Computed values

With r2SCAN, we obtain for Y2ScAlN4 [C2/m] a lattice parameter a of 10.76 Å, a unit cell dimension b of 3.254 Å, a c-axis length of 5.695 Å, a density of 5.165 g/cm3, a nearest-neighbor distance averaged over all atoms of 2.253 Å and an angle between the a and c axes of the conventional cell of 99.37 degrees.

With r2SCAN, we obtain for RuPt2AgCu4 [R-3m] a lattice parameter a of 4.244 Å, a c-axis length of 20.77 Å, a density of 13.12 g/cm3 and a nearest-neighbor distance averaged over all atoms of 2.575 Å.

Calculations on K2VBr6 [Fm-3m] (ferromagnetic) with PBEsol yield a lattice parameter a of 10.15 Å, a density of 3.860 g/cm3 and a nearest-neighbor distance averaged over all atoms of 2.715 Å.

Calculations on MgPtNiIn [F-43m] with r2SCAN yield a lattice parameter a of 6.301 Å, a density of 10.43 g/cm3, a nearest-neighbor distance averaged over all atoms of 2.729 Å, a min. Mg–1NN distance of 2.729 Å and a longest Mg bond length in the first coordination shell of 2.729 Å.

Calculations on Al2SnSe [I-42d] with r2SCAN yield a lattice parameter a of 5.963 Å, a c-axis length of 12.08 Å, a density of 3.892 g/cm3 and a nearest-neighbor distance averaged over all atoms of 2.578 Å.

Calculations on ordered SnS0.25Se0.75 [C2/m] ([001] axis strained uniaxially by -2.4%) with r2SCAN yield a lattice parameter a of 14.09 Å, a unit cell dimension b of 4.244 Å, a c-axis length of 7.129 Å, a density of 5.864 g/cm3, a nearest-neighbor distance averaged over all atoms of 2.942 Å and a min. Sn–1NN distance of 2.925 Å.

With HSE06, we obtain for Rb2I3BrF2 [I4mm] a lattice parameter a of 5.997 Å, a c-axis length of 15.88 Å, a density of 3.893 g/cm3 and a nearest-neighbor distance averaged over all atoms of 2.581 Å.

With r2SCAN, we obtain for SrNiCuAu [Pm] (biaxially strained by +1% in the (100) plane) a lattice parameter a of 5.701 Å, a unit cell dimension b of 4.321 Å, a c-axis length of 7.302 Å, a density of 7.997 g/cm3, a nearest-neighbor distance averaged over all atoms of 2.579 Å and a min. Au–1NN distance of 2.490 Å.

Calculations on ScAgCr2O8 [I-4m2] (at 8 GPa) with HSE06 yield a lattice parameter a of 6.852 Å, a c-axis length of 5.990 Å, a density of 4.544 g/cm3, a nearest-neighbor distance averaged over all atoms of 1.722 Å, a min. Cr–1NN distance of 1.627 Å and a longest Cr bond length in the first coordination shell of 1.628 Å.

Calculations on Ag2CdZn3Ga2S8 [P1] with r2SCAN yield a lattice parameter a of 6.419 Å, a unit cell dimension b of 6.681 Å, a c-axis length of 7.915 Å, a density of 4.502 g/cm3, a nearest-neighbor distance averaged over all atoms of 2.336 Å and a min. Cd–1NN distance of 2.517 Å.

Calculations on Fe3Ir4 [I4/mmm] with PBEsol yield a lattice parameter a of 2.686 Å, a c-axis length of 24.85 Å, a density of 17.35 g/cm3 and a nearest-neighbor distance averaged over all atoms of 2.546 Å.

With r2SCAN, we obtain for Ga3Al3N4P2 [P3m1] a lattice parameter a of 3.352 Å, a c-axis length of 16.72 Å, a density of 4.166 g/cm3 and a nearest-neighbor distance averaged over all atoms of 2.006 Å.

With r2SCAN, we obtain for kesterite-type Cu2ZnGeTe4 (at 4.5 GPa) a lattice parameter a of 5.884 Å, a c-axis length of 11.71 Å, a density of 6.352 g/cm3, a nearest-neighbor distance averaged over all atoms of 2.519 Å, a min. Cu–1NN distance of 2.494 Å and a longest Cu bond length in the first coordination shell of 2.516 Å. As measured, Cu2ZnGeTe4 (stannite, I-42m) at ambient pressure has a density of 6.067 g/cm³ (300 K, X-ray).

With HSE06, we obtain for N-Nb2O5 (biaxially strained by +3% in the (100) plane) a lattice parameter a of 28.51 Å, a unit cell dimension b of 3.898 Å, a c-axis length of 18.19 Å, a density of 4.370 g/cm3, a nearest-neighbor distance averaged over all atoms of 1.858 Å and a min. Nb–1NN distance of 1.728 Å. In experiments on unstrained Nb2O5 (phase not stated), the density is 4.55 g/cm³.

Calculations on ScTe2 [Immm] ([010] axis strained uniaxially by +1%) with r2SCAN yield a lattice parameter a of 3.990 Å, a unit cell dimension b of 6.027 Å, a c-axis length of 13.82 Å, a density of 5.996 g/cm3, a nearest-neighbor distance averaged over all atoms of 2.920 Å and a min. Sc–1NN distance of 2.890 Å.

Calculations on ScTlSe2O8 [P-3m1] with r2SCAN yield a lattice parameter a of 5.521 Å, a c-axis length of 7.812 Å, a density of 4.310 g/cm3 and a nearest-neighbor distance averaged over all atoms of 1.797 Å.